Formula; Symmetry; Theory; Total magnetic moment per atom [μ_B/atom]
Cu9Ge; R-3; r²SCAN; 0.00
CoRuO2(BO3); C222_1; r2SCAN+U; 0.00